* TiAu3 (Pmmn, orthorhombic): r2SCAN density of states at the Fermi level with spin-orbit coupling 0.34 per eV per atom